DFT results

PET-MAD-S 1.6 (machine-learned potential) predicts that ordered Sn0.5Ge1.5Pb5 (R3m) (remark: without LO-TO splitting) has an ω_max(Γ) of 190 cm^-1.